First-principles data

DFT-PBEsol predicts that monoclinic Ta2AgPd3 in Pm (remark: doubtful: the cell and its end members may not have kept one structure) has an energy of mixing from TaPd2 and TaAg2 in the Cmcm structure of -15.39 meV/atom. PBEsol+D3(BJ) gives trigonal GaInAsBi in P3m1 a density of states within about 0.4 eV of the Fermi level of 0.117 states/eV per atom. DFT-r2SCAN predicts that rhombohedral In2Ga2PAs3 in R3m (pressurized to 4 GPa) has a change in volume of -5.279 %. DFT-HSE06 gives monoclinic CoIr3Ge4 in Pm (remark: doubtful: it relaxed to a cell whose proportions differ from the given one's by over 8%) a density of states within about 0.4 eV of the Fermi level of 0.250 states/eV per atom, a highest zone-centre vibration of the computed cell of 289.9 cm⁻¹ and an energy of mixing from CoGe and IrGe in the Pnma structure of -0.537 meV/atom.